Computed values

melt-quenched amorphous InGaZnO4 (quench rate 270 K/ps), O atom (bonded to 2 In and 1 Zn; 2.88 Å from the defect) at an O vacancy (charge 0; the missing O was bonded to 2 In and 1 Ga; nearest metals In at 1.7 Å, In at 1.8 Å, Ga at 2.4 Å, Ga at 3.5 Å and In at 3.7 Å) / LAK on r²SCAN geometries (remark: such values missed their lab check; a learned potential made the glass; includes a lasting rearrangement of the glass) / ¹⁷O quadrupolar coupling constant C_Q: -5.32 MHz
amorphous InGaZnO_x (In/Ga/Zn molar ratio 10/1/1), O atom (bonded to 3 In and 1 Zn; 3.73 Å from the defect) at interstitial H (charge +1; as a hydroxyl; nearest metals Zn at 2.2 Å, In at 2.5 Å, In at 2.6 Å, In at 2.7 Å and In at 2.9 Å) / HSE06 on r²SCAN geometries (remark: such values missed their lab check; a learned potential made the glass; the sign means little, as η is near 1) / ¹⁷O quadrupolar coupling constant C_Q: 1.52 MHz